Simulation summary

formula	system	method	remark	result
amorphous In-Ga-O with In:Ga = 1:5	O atom (neighbours Ga at 1.87 Å (which has 4 O), Ga at 1.97 Å (4 O), In at 2.27 Å (5 O), In at 2.47 Å (6 O); 1.48 Å from the defect) at an O vacancy (charge +2; the missing O was bonded to 3 Ga; nearest metals Ga at 1.6 Å, Ga at 2.0 Å, Ga at 2.1 Å, In at 2.9 Å and Ga at 3.6 Å)	DFT-r2SCAN	such values missed their lab check; a learned potential made the glass	¹⁷O NMR quadrupolar coupling parameter C_Q 4.78 MHz; η (EFG) 0.58
amorphous 2:3:1 indium-gallium-zinc oxide	O atom (bonded to 2 Ga; to 1 In and 2 Ga without the defect; 3.29 Å from the defect) at an O vacancy (charge +2; the missing O was bonded to 1 In and 2 Ga; nearest metals Ga at 2.2 Å, In at 2.2 Å, Ga at 2.8 Å, Zn at 3.0 Å and In at 3.1 Å)	HSE06 on r2SCAN geometries	such values missed their lab check; a learned potential made the glass	¹⁷O NMR quadrupolar coupling parameter C_Q 5.58 MHz
amorphous Ga-Zn-O with Ga:Zn = 2:1	O atom (bonded to 3 Ga; to 4 Ga without the defect; 3.97 Å from the defect) at an O vacancy holding two H (charge +2; as one H on metal and a hydroxyl; the missing O was bonded to 2 Ga and 1 Zn; nearest metals Ga at 1.7 Å, Zn at 2.0 Å, Ga at 2.5 Å, Zn at 2.9 Å and Ga at 3.1 Å)	HSE06 on r2SCAN geometries	such values missed their lab check; a learned potential made the glass; includes a lasting rearrangement of the glass	¹⁷O NMR quadrupolar coupling parameter C_Q 5.71 MHz
amorphous In-Ga-O with In:Ga = 2:1	O atom (bonded to 3 In at 2.05 to 2.11 Å), defect-free, melt-quenched sample 3	DFT-r2SCAN	such values missed their lab check; a learned potential made the glass	¹⁷O NMR quadrupolar coupling parameter C_Q 4.84 MHz; η (EFG) 0.41
amorphous In-Ga-O with In:Ga = 1:1	O atom (bonded to 3 Ga; 3.05 Å from the defect) at an O vacancy with one H 2.6 Å away (charge -1; as H on metal; the missing O was bonded to 2 In and 1 Ga; the metals nearest to the vacant site are Ga at 1.6 Å, In at 1.9 Å, In at 2.0 Å, Ga at 3.6 Å and In at 3.7 Å)	HSE06 on r2SCAN geometries	such values missed their lab check; a learned potential made the glass; metals trap two of the electrons, and in HSE06 such forms are almost never as stable as charge +1	¹⁷O NMR quadrupolar coupling parameter C_Q 6.69 MHz
amorphous In-Ga-Zn oxide (In:Ga:Zn = 3:2:1)	O atom (bonded to 2 In and 1 Ga at 1.91 to 2.11 Å), defect-free, quenched sample 3	HSE06 on r2SCAN geometries	such values missed their lab check; a learned potential made the glass	¹⁷O NMR quadrupolar coupling parameter C_Q 3.68 MHz
amorphous In-Zn-O with In:Zn = 2:1	O atom (bonded to 3 In and 1 Zn; 3.06 Å from the defect) at an O vacancy holding two H (charge 0; as two H on metals; the missing O was bonded to 3 In and 1 Zn; nearest metals In at 2.0 Å, In at 2.1 Å, In at 2.4 Å, Zn at 2.7 Å and In at 3.3 Å)	HSE06 on r2SCAN geometries	such values missed their lab check; a learned potential made the glass	¹⁷O NMR quadrupolar coupling parameter C_Q -3.76 MHz
amorphous 1:3:6 indium-gallium-zinc oxide	O atom (bonded to 1 Ga and 2 Zn; 3.22 Å from the defect) at an O vacancy holding one H (charge +1; as H on metal; the missing O was bonded to 1 Ga and 3 Zn; nearest metals Zn at 1.8 Å, Zn at 1.8 Å, Zn at 2.7 Å, Zn at 2.9 Å and Ga at 2.9 Å)	HSE06 on r2SCAN geometries	such values missed their lab check; a learned potential made the glass; includes a lasting rearrangement of the glass	¹⁷O NMR quadrupolar coupling parameter C_Q 4.42 MHz
amorphous In-Zn-O with In:Zn = 5:1	O atom (bonded to 4 In; 3.97 Å from the defect) at interstitial H (charge -1; as H on metal; nearest metals In at 1.8 Å, In at 1.9 Å, Zn at 2.2 Å, Zn at 3.5 Å and In at 3.5 Å)	DFT-r2SCAN	such values missed their lab check; a learned potential made the glass; usually not the lowest form at this charge	¹⁷O NMR quadrupolar coupling parameter C_Q -2.57 MHz; η (EFG) 0.81
amorphous 2:1:3 indium-gallium-zinc oxide	O atom (bonded to 2 In and 2 Zn; 3.31 Å from the defect) at an O vacancy (charge 0; the missing O was bonded to 3 In and 1 Zn; nearest metals In at 1.9 Å, Zn at 2.3 Å, In at 2.4 Å, In at 2.5 Å and Zn at 2.8 Å)	HSE06 on r2SCAN geometries	such values missed their lab check; a learned potential made the glass; it may ionize in a larger cell	¹⁷O NMR quadrupolar coupling parameter C_Q -2.42 MHz
amorphous Ga-Zn-O with Ga:Zn = 1:1	O atom (bonded to 2 Ga and 1 Zn; to 2 Ga and 2 Zn without the defect; 2.03 Å from the defect) at an O vacancy (charge +2; the missing O was bonded to 2 Ga and 1 Zn; nearest metals Zn at 1.6 Å, Ga at 2.2 Å, Ga at 2.6 Å, Zn at 3.2 Å and Ga at 3.3 Å)	HSE06 on r2SCAN geometries	such values missed their lab check; a learned potential made the glass; includes a lasting rearrangement of the glass	¹⁷O NMR quadrupolar coupling parameter C_Q 5.76 MHz
amorphous In-Ga-O with In:Ga = 1:2	O atom (bonded to 1 In and 2 Ga; 3.08 Å from the defect) at an O vacancy (charge 0; the missing O was bonded to 3 Ga; nearest metals Ga at 1.4 Å, Ga at 1.6 Å, Ga at 2.3 Å, In at 3.2 Å and In at 3.7 Å)	DFT-r2SCAN	such values missed their lab check; a learned potential made the glass; includes a lasting rearrangement of the glass	¹⁷O NMR quadrupolar coupling parameter C_Q 4.09 MHz; η (EFG) 0.64
amorphous Ga-Zn-O with Ga:Zn = 5:1	O atom (bonded to 2 Ga and 1 Zn; 3.10 Å from the defect) at an O vacancy (charge +2; the missing O was bonded to 2 Ga and 2 Zn; nearest metals Ga at 2.2 Å, Ga at 2.4 Å, Zn at 2.5 Å, Zn at 2.8 Å and Ga at 3.4 Å)	LAK on r2SCAN geometries	such values missed their lab check; a learned potential made the glass	¹⁷O NMR quadrupolar coupling parameter C_Q 4.85 MHz
amorphous 3:1:1 indium-gallium-zinc oxide	O atom (bonded to 3 In and 1 Zn; 2.91 Å from the defect) at an O vacancy holding one H (charge -1; as H on metal; the missing O was bonded to 2 In and 2 Zn; nearest metals Zn at 1.9 Å, In at 2.2 Å, In at 2.3 Å, Zn at 2.3 Å and Zn at 3.0 Å)	DFT-r2SCAN	such values missed their lab check; a learned potential made the glass; it may ionize in a larger cell; metals trap two of the electrons, and in HSE06 such forms are almost never as stable as charge +1	¹⁷O NMR quadrupolar coupling parameter C_Q 2.33 MHz; η (EFG) 0.69